First-principles data

Formula & Symmetry & Case & Method & Remark & E_vac − EF [eV] \\
\hline
Nb3WCN3 & P3m1 & (11-20) surface, 7.3 Å film & HSE12s & - & 4.28 \\
Zr2TiSnTe8 & P2/m, No. 10 & two-dimensional (2D) nanosheet, 1-layer & r2SCAN & - & 5.27 \\
RhCu2In & I-4m2, No. 119 & (100)-oriented surface, t_film = 7.8 Å & r2SCAN & - & 4.44 \\
Ti3In & - & (10-10)-oriented slab, roughly 10 angstroms thick & PBEsol & doubtful: the cells may differ in a second way, such as a distortion that only some of them made, so their differences needn't come from the stated change & 4.21 \\
ScHfAg4 & P4/mmm & (110) surface, 9.9 Å film & LDA & - & 4.21 \\
Mg4Pd2Ag3 & P-3m1, No. 164 & (10-10)-oriented surface, t_film = 11.7 Å & r2SCAN & - & 3.90 \\
Ru2CoCuAl4 & P4mm, No. 99 & (110)-oriented surface, t_film = 6.3 Å & HISS & doubtful & 4.78 \\
Y2SiSe & R-3m, No. 166 & (11-20)-oriented surface, t_film = 12.1 Å & r2SCAN & - & 3.69 \\